DFT results

[r²SCAN+rVV10] GaAsO3 (R-3): energy of formation = -1.70 eV/atom